formula; space group; functional; remark; energy difference ΔE with respect to the P3121 phase [meV atom⁻¹]
cubic Se; #221; DFT-LDA; doubtful: it includes the strain energy of another functional's geometry; 72.58